Computed values

Co6PtGe4 in No. 156 | r²SCAN | magnetic moment: 0.60 μB per atom
LaPdGa2 in No. 63 | BEEF-vdW | cell volume per atom: 22.0 Å³ per atom
NbPtNi2Al4 in R3m | HSE | cell volume per atom: 13.8 Å³ per atom
FeCu7 in No. 225 | HISS (remark: not the ground state) | magnetic moment: 0.42 μB per atom
RhFeNi2O6 in R3, R3 order with 75% unlike pairs | HSE (remark: doubtful: the run may have ended in a false, metastable or unconverged electronic or spin state) | maximum site-projected spin moment: 3.995 μ_B
Nb3FeCu in No. 69, (001) plane strained biaxially by -1.5% | PET-MAD-S 1.6 (machine-learned potential) | cell volume per atom: 15.8 Å³ per atom
LuPd5Ge2 in Immm | GGA-PBEsol | E_f: -0.65 eV atom⁻¹
C18H16N2O4 in No. 2, at 4.5 GPa | r²SCAN+D3(BJ) | calculated smallest direct gap: 2.545 eV